{"formula": "N_O near the Al2O3/Al0.25Ga0.75N(0001) interface", "case": "1.1 Å into the amorphous Al2O3 from interface 2, the N face, (000-1), of Al0.25Ga0.75N against Al2O3, at a site bonded to 3 Al", "xc": "hybrid DFT (HSE06)", "remark": "one site in one model; shallow levels aren't counted", "energetically favoured charge state with E_F at the top of the Al0.25Ga0.75N valence band [e]": 1, "stable charge state at the CBM of Al0.25Ga0.75N [e]": -1}
{"formula": "N vacancy near the interface of a SiO2 layer on the polar faces of Al0.25Ga0.75N", "case": "1.3 Å into the Al0.25Ga0.75N from interface 1, the metal face, (0001), of Al0.25Ga0.75N against SiO2, at a site bonded to 1 Al + 3 Ga", "xc": "TASK", "remark": "one site in one model; shallow levels aren't counted; the defect moves or rebonds away from this site", "energetically favoured charge state with E_F at the top of the Al0.25Ga0.75N valence band [e]": 3}